Compound  Symmetry  System  Method  Remark  Substitution energy [eV]
Hf2ZrN2 (hafnium zirconium nitride)  R3m  O on the N site (site 1 of 2), 1/14 substitution  r²SCAN  -  -1.5
intermetallic V2Pt3  I4/mmm  Ni on the Pt site (next to 8 Pt and 4 V), 1/15 substitution  r²SCAN  -  0.6
In3Te4  R-3m  Sn substituting for In (site 1 of 2), 1 in 12  optPBE-vdW  doubtful  0.1
Ta4N5 (tantalum nitride)  I4/m  Se on the N site (5-fold site), 1/20 substitution  LDA  doubtful: it includes the strain energy of another functional's geometry  5.2
Nb2NiS4Se2  -  Te on the S site (next to 3 Nb) in a sheet, 1/12 substitution  HSE06  -  0.9
Mg3Zn4Se7 (magnesium zinc selenide)  R3m  Bi on the Se site (site 7 of 7), 1/21 substitution  PBEsol  -  3.7
Fe3Al  Fm-3m  Li substituting for Fe (next to 8 Fe), 1 in 24  MACE-MPA-0 (machine-learned potential)  -  1.1
Ti3Pd  Pm-3n  Ta substituting for Ti, 1 in 24  PBEsol  -  0.1
MoCu2Al6  P-3m1  W substituting for Mo, 1 in 4  r²SCAN  -  0.7
orthorhombic perovskite potassium metaniobate  -  Na on the K site, 1/6 substitution  PBEsol  -  0.3
intermetallic Mg2ZrIr3  P2/m  Ti on the Zr site, 1/8 substitution  HSE06  doubtful: it includes the strain energy of another functional's geometry  0.0
Cu3P  P63cm  Sb substituting for P, 1 in 6  r²SCAN  -  1.2
Sr3MnFeO7 (strontium manganese iron oxide)  I4mm  F on the O site (next to 1 Fe and 1 Mn), 1/28 substitution  r²SCAN  doubtful  -2.1
KAgSe (potassium silver selenide)  P4/nmm  Au on the Ag site, 1/8 substitution  SOGGA  doubtful  0.5
Zr6NO  P-31c  F on the O site, 1/4 substitution  PBEsol  -  1.9
silicon(IV) oxide (SiO2)  Cmc21  N on the O site (site 2 of 5), 1/16 substitution  HSE06  -  5.4